Calculated properties

(0001)-oriented beta-Si3N4 with surface concentrations of 6.0 NH2/nm2 and 6.0 NH/nm2, reaction N-SiH3* + N → N-SiH2* + NH (hydrogen abstraction by a radical; following N-H* + SiH3(NiPr2) → N-SiH3* + HNiPr2; the grafted Si is bonded to one NH of the surface), lateral cell size 1.50 nm² by rev-vdW-DF2//r²SCAN+rVV10 (remark: not checked against measurements) → reaction energy (from the separated reactants to the separated products) 0.15 eV, reaction energy (from the separated reactants to the adsorbed products, before desorption) -0.10 eV, desorption energy of the gaseous product 0.25 eV
dissociation of adsorbed cyclo[C(CH)CHCHCHCH] into cyclo[C(C)CHCHCHCH]* and H* on Rh(211) by RPBE//rev-vdW-DF2 (remark: not checked against measurements) → reaction energy (each species adsorbed separately) -0.40 eV
amorphous HfO2 with 6.7 OH per nm², reaction O-H* + Ru(EtCp)2 → O-Ru(EtCp)* + EtCpH (Ru(EtCp)2 = bis(ethylcyclopentadienyl)ruthenium) at a full inhibitor layer of (dimethylamino)trimethylsilane (bound by SiMe3(NMe2) + H* → SiC3H9* + C2H7N; 2.5 per nm²), 1.19 nm² cell by r²SCAN+rVV10 (remark: not checked against measurements; one patch of a glass that a learned potential made) → reaction energy (from the separated reactants to the separated products) 1.55 eV
clean TiN (100) facet, reaction [C4H9O3P]H* + MoF6 → [C4H9O3P]MoF5* + HF at a full inhibitor layer of butylphosphonic acid (bound by BuPO3H2 → PC4H10O3* + ½ H2; 5.6 per nm²), less one molecule per cell,, slab cell with a surface area of 1.78 nm² by r²SCAN+rVV10 (remark: not checked against measurements; other bonds change too) → reaction energy (from the separated reactants to the separated products) -2.35 eV
CH3CH2CH2CH2(ads) → CH3CH2CHCH2(ads) + H(ads) on the Ru(10-11) surface by rev-vdW-DF2 (remark: not checked against measurements) → reaction energy (each species adsorbed separately) -0.49 eV
Si(001)-(2×1) with all other surface sites capped by H, reaction SiH2CH3* + H* → SiH2* + CH4(g) (elimination from an adsorbed fragment; the group's CH3 leaves with the other site's H) at neighbouring atoms of two dimers in one row (Si-SiH2CH3 and Si-H), lateral cell area of 2.36 nm² by r²SCAN+rVV10 (remark: not checked against measurements; the path's product lies well above the lowest) → reaction energy (to the separated products) 2.59 eV, reaction energy (to the adsorbed products, before desorption) 2.46 eV, desorption energy of the gaseous product 0.13 eV
reaction Ni(EtCp)2* → Ni(EtCp)* + (EtCp)* on Si-terminated NiSi2(111) by rev-vdW-DF2 (remark: this method puts whole depositions too far uphill) → reaction energy (each species adsorbed separately) -1.87 eV
pristine Mo(110), reaction [C2H5O]* + MoO2Cl2 → Cl* + [C2H5O]MoO2Cl* at a full inhibitor layer of ethanol (bound by EtOH → C2H5O* + ½ H2; 5.9 per nm²), slab cell with a surface area of 1.54 nm² by optB88-vdW//r²SCAN+rVV10 (remark: not checked against measurements; other bonds change too; the separated products may be too high) → reaction energy (from the separated reactants to the separated products) -0.45 eV
hydroxylated monoclinic ZrO2(-111), with 4.5 bridging OH per nm², reaction Zr(NMe2)4 → Zr(NMe2)3* + NMe2* (Zr(NMe2)4 = tetrakis(dimethylamido)zirconium) at a full inhibitor layer of (dimethylamino)trimethylsilane (bound by SiMe3(NMe2) + H* → SiC3H9* + C2H7N; 3.0 per nm²), 1.33 nm² cell by rev-vdW-DF2//r²SCAN+rVV10 (remark: not checked against measurements; other bonds change too) → reaction energy (from the separated reactants to the adsorbed products) 1.39 eV
adsorbate-free GaP(110), reaction Mg (adatom) + Ga (top layer) → Mg (top layer) + Ga (adatom) (an adatom's exchange into the top layer), lateral cell area of 1.25 nm² by RPBE//r²SCAN+rVV10 (remark: not checked against measurements) → reaction energy 0.21 eV, reaction energy (to the product, at the best site found) -0.36 eV
LaF3 (0001), ligand transfer F* + Sn(acac)2 → acac* + SnF(acac), which hands acac to a top La atom (originally bonded to 9 F), A = 1.33 nm² per surface cell by r²SCAN+rVV10 (remark: not checked against measurements; the ligand ends on another atom) → reaction energy (from the separated reactants to the separated products) -0.25 eV, desorption energy of the gaseous product 0.92 eV
clean Si(001)-(2×1) apart from the reaction site, reaction SiH2* → SiH* + H* (decomposition of an adsorbed fragment; the group's H moves to a surface Si atom that is bonded to its site) bridging neighbouring atoms of two dimers in one row (Si and Ge), lateral cell area of 2.36 nm² by RPBE//r²SCAN+rVV10 (remark: not checked against measurements; a state with two lone dangling bonds may have a lower, spin-polarized form) → reaction energy -0.02 eV
transfer of one N(CH3)2 ligand from adsorbed Al(N(CH3)2)2F to the Al/Ir-terminated IrAl(110) surface to leave adsorbed Al(N(CH3)2)F by rev-vdW-DF2 (remark: this method puts whole depositions too far uphill) → reaction energy (each species adsorbed separately) 0.15 eV
otherwise H-terminated 4H-SiC(000-1) with bilayer steps, reaction SiH2(g) → SiH2* (addition to dangling bonds; the Si atom bridges the two sites) at an atom of a step's edge and a top atom bonded to it (bare Si and bare C), lateral cell area of 2.62 nm² by r²SCAN+rVV10 (remark: not checked against measurements; a structure isn't fully relaxed) → reaction energy (from the separated reactants to the product) -3.49 eV
the reaction CH3NH2* → CH2NH2* + H* on Si-terminated CoSi2(111) by optB88-vdW//rev-vdW-DF2 (remark: not checked against measurements) → reaction energy (each species adsorbed separately) 0.62 eV
pristine Pt(111), reaction MoCl5 → MoCl4* + Cl* at a full inhibitor layer of trimethoxy(propyl)silane (bound by Si(nPr)(OMe)3 → SiC6H15O3* + ½ H2; 1.8 per nm²), slab cell with a surface area of 1.67 nm² by optB88-vdW//r²SCAN+rVV10 (remark: not checked against measurements; its electronic state is in doubt; the inhibitors move aside, over an unknown barrier) → reaction energy (from the separated reactants to the adsorbed products) -1.64 eV
AlN(10-10) with Al-NH2 and N-H surface groups, one on each top Al and N atom, reaction N-H* + N-AlEt2* → (N)2AlEt* + C2H6 (later ligand exchange; following N-H* + AlEt3 → N-AlEt2* + C2H6; the grafted Al is bonded to one N and one NH2 of the surface), lateral cell area of 0.93 nm² by HSE06-D3(BJ)//r²SCAN+rVV10 (remark: not checked against measurements) → reaction energy (to the separated products) 0.81 eV, reaction energy (to the separated products, at the best site found) 0.21 eV, reaction energy (to the adsorbed products, before desorption) 0.56 eV, desorption energy of the gaseous product 0.25 eV
Ta3N5 in the amorphous state, reaction Ta-N + HF → Ta-F + H-N of one molecule with one Ta-N bond, at one representative 2.16 Å Ta–N bond, attacked Ta coordinated by 7 N, leaving N by 4 Ta at 101°, 102° and 138° to that bond by PBE0-D3(BJ) on r²SCAN+rVV10 geometries (remark: the same calculation in r2SCAN+rVV10 missed its lab check on reaction energies; a learned potential made the glass; other bonds change too; the search is unsure in glasses with a metal; the molecule falls apart with no barrier; the search may have missed a lower form) → reaction energy (from the free gas and the empty glass, negative if favourable) 0.49 eV
silicon-rich hydrogenated amorphous silicon nitride (SiN:H) with 13% H (modelled as Si52N56H16), reaction Si-Si + HF → Si-F + H-Si of one molecule with one Si-Si bond, at one 2.6 Å bond picked for a low transition state, with the attacked Si bonded to 2 N and 2 Si, and the leaving Si to 1 N and 3 Si at angles of 109°, 112° and 126° to the bond by rev-vdW-DF2 on r²SCAN+rVV10 geometries (remark: the same calculation in r2SCAN+rVV10 missed its lab check on reaction energies; the glass is a bond-switching model) → reaction energy (from the free gas and the empty glass, negative if favourable) -1.26 eV
CHNH2* ⟶ CHNH* + H* dissociation on the mixed Ru/Si-terminated (110) facet of RuSi (CsCl type) by r²SCAN+rVV10//rev-vdW-DF2 (remark: not checked against measurements) → reaction energy (each species adsorbed separately) 0.19 eV
the reaction chd* → cyclo[CH2CHCHCHCHCH]* + H* on Si-terminated TiSi(210) (axes b < c < a), chd: 1,3-cyclohexadiene by RPBE//rev-vdW-DF2 (remark: not checked against measurements) → reaction energy (each species adsorbed separately) 0.55 eV
decomposition of adsorbed Al(N(CH3)2)(CH3)2 to adsorbed Al(CH3)2 and N(CH3)2 on aluminum-terminated Al3Ta(110) by optB88-vdW//rev-vdW-DF2 (remark: this method puts whole depositions too far uphill) → reaction energy (each species adsorbed separately) 0.41 eV
amorphous SiO2 with 4.1 OH per 100 Å² of surface, reaction O-H* + HfCp(NMe2)3 → O-Hf(C5H5)(NMe2)2* + HNMe2 (HfCp(NMe2)3 = (cyclopentadienyl)tris(dimethylamido)hafnium) at a full inhibitor layer of (dimethylamino)trimethylsilane (bound by SiMe3(NMe2) + H* → SiC3H9* + C2H7N; 2.8 per nm²), slab cell with a surface area of 1.45 nm² by r²SCAN+rVV10 (remark: not checked against measurements; one patch of a glass that a learned potential made; the slab has a lower form) → reaction energy (from the separated reactants to the separated products) 0.58 eV
the reaction cyclo[CCHCHCHCH]* → CHCHCHCHC* on Al/Ni-terminated NiAl(110) by optB88-vdW//rev-vdW-DF2 (remark: not checked against measurements) → reaction energy (each species adsorbed separately) 0.27 eV